DFT results

Compound & Space group & Case & Functional & Ionisation energy [eV] \\
\hline
Cs$_2$PbZn$_2$S$_4$ & C2/m & (010) surface, 6.1 Å film & PBEsol+D3(BJ) & 2.92 \\
RbNaPb$_2$As$_2$ & P3m1 & (11$\bar{2}$0) surface, 8.5 Å film & AM05 & 2.96 \\